crystal & symmetry & functional & remark & result & experimental value \\
\hline
tetragonal K5Co2Fe3O10 & I-42d & r2SCAN+U & - & net moment 0.00 μB per atom & - \\
tetragonal MgMnFeAs2 & P-4m2 & r2SCAN & - & volume 20.8 Å³ per atom & - \\
tetragonal Ba4In2O5Cl4 & P4/mmm & r2SCAN & - & density 5.27 g/cm³; energy above competing phases 55 meV/atom; cohesive energy 4.71 eV/atom & - \\
tetragonal ThCo2Sn2 & P4/nmm & r2SCAN & - & shear modulus 31 GPa; Young's modulus 84 GPa & - \\
trigonal Sr2SeCl2 & P-3m1 & PBE & - & net moment 0.00 μB per atom & - \\
hexagonal HfCo5 & P6_3mc & r2SCAN & - & net moment 1.27 μB per atom & - \\
Sr3Al2Si3 & P-62m & r2SCAN & - & energy of formation -0.39 eV per atom & - \\
cubic ZrRh2Zn & Fm-3m & r2SCAN & - & volume 15.3 Å³ per atom & - \\
orthorhombic LiCuFe2Te2S2 & P222_1 & r2SCAN & - & theoretical band gap 0.32 eV & - \\
PdF2 & P-31m & r2SCAN & - & theoretical least direct gap 1.72 eV & - \\
Li2CuO2 & Immm & r2SCAN & - & theoretical least direct gap 1.81 eV & - \\
CsAu & P63/mmc & PBE & - & density 4.34 g/cm³; cohesive energy 2.15 eV/atom & CsAu (CsCl type, Pm-3m): density = 7.065 g/cm³ \\
TeAtI & Fmm2 & r2SCAN+rVV10 & - & volume 40.7 Å³ per atom & - \\
trigonal CuC3Te & P-3m1 & r2SCAN+rVV10 & - & volume 16.3 Å³ per atom & - \\
tetragonal CsSr2Nb3O10 & P4/mmm & HSE06 & - & theoretical band gap 2.89 eV & - \\
K2AgLuCl6 & Fm-3m & HSE06 & - & theoretical least direct gap 5.49 eV; density 3.21 g/cm³; energy above competing phases 23 meV/atom & - \\
hexagonal NiMoN2 & P6_3/mmc & r2SCAN & - & density 8.06 g/cm³; cohesive energy 5.24 eV/atom & - \\
Mo3Se3S & R-3 & r2SCAN+rVV10 & the magnetic order is undecided & largest atomic moment 0.12 μB; magnetisation 0.05 T; size of the spin polarisation at Fermi level 8 %; lead of parallel spins over the best other order 0.0 meV per magnetic atom & - \\
Be5(BF4)2F8 & C2 & r2SCAN & - & electronic permittivity by r2SCAN 1.79 & - \\
LiLuO2 & R-3m & HSE06 & - & theoretical least direct gap 6.46 eV & - \\
SrIF & R-3m & rev-vdW-DF2 & - & volume 29.2 Å³ per atom & - \\
orthorhombic RbTh2Se6 & Immm & HSEsol & - & density 6.52 g/cm³; energy above competing phases -28 meV/atom & - \\
Yb3O4Br & Cmcm & r2SCAN+rVV10 & - & density 8.51 g/cm³; energy above competing phases 21 meV/atom; cohesive energy 5.73 eV/atom & Yb3O4Br (phase not stated): density = 8.367 g/cm³ \\
tetragonal niobium oxide trifluoride & I4 & r2SCAN & - & net moment 0.00 μB per atom & - \\